Computed values

- rutile TiO2 (P42/mnm), Al on Ti's site, charge +1, spin 1, about Cs symmetry, nucleus: Ti with 6 O at 1.84 to 2.15 Å, 2.15 Å from the atom with the most spin, mean of 2 alike: DD-PBE0 on HSE06 geometries A_iso(⁴⁷Ti) 1.26 MHz, axial component of the ⁴⁷Ti hyperfine tensor, (A∥ − a_iso)/2 -0.08 MHz, nuclear quadrupole coupling constant CQ of ⁴⁷Ti -16.2 MHz, integrated spin magnetization in the atom's Voronoi volume -0.021 electrons